tetragonal WCo3 [#139] was studied in r²SCAN, where its size of the spin moment per tungsten atom with spin-orbit interaction included equals 0.18 Bohr magnetons and its total spin magnetization with SOC equals 2.16 μB per formula unit.